Computed values

Within HISS, hydrogen interstitial defect in a-In-W-O, In/W = 14/1 (site mean) (remark: a learned potential made the glass; not checked against measurements; leaves out levels buried in the valence band, so may be too shallow; some of its traps are shallow in r2SCAN, and may ionise in a larger cell) is found to have an occupied single-particle defect level vs. conduction band minimum, q = -1, hydroxyl adjacent to two trapped electrons of -1.01 eV. V_O in amorphous Al-Sn-Zn-O (Al:Sn:Zn = 1:2:4 at. ratio) (site mean) was studied in HSE06 (relaxed in HSE06) (remark: a learned potential made the glass; probably too shallow; leaves out levels buried in the valence band, so may be too shallow), where its E$_d$ − E$_C$ (filled KS defect level), q = 0 equals -1.54 eV.